Calculated properties

Ti2Pt2GeSi (P-4m2), neutral point defect V_{Ti} (site 1 of 2), biaxially strained by -0.75% in the (001) plane, supercell of 48 atoms, pure-element chemical potentials by PBEsol → ΔEf 4.64 eV
NiO (Fm-3m) by HSE06 (remark: not the ground state) → highest spin moment of any atom 1.716 Bohr magnetons; vs measured: ordered moment 2 μB (for Ni, bulk)
In3As2Sb (P3m1), point defect Si_{Sb}, 1 in every 4 substituted by PBEsol → a-axis lattice constant 4.360 Å, unit-cell parameter c 10.80 Å, average bond length at the dopant site (4 nearest neighbors) 2.571 Å, volumetric strain based on volume per atom -2.306 %
ZrPtSi2 (Pmc21), (0 1 0) facet, d_slab = 13.9 Å by PBE → work function φ 2.99 eV